{"compound": "Cu4TiSc", "space_group": "P4/mmm", "method": "PET-OMat-S (machine-learned potential)", "volume [Å^3/atom]": 14.3}
{"compound": "LaLu5Ru4Ni2", "space_group": "I4/mmm", "method": "GGA-PBEsol", "volume [Å^3/atom]": 18.1}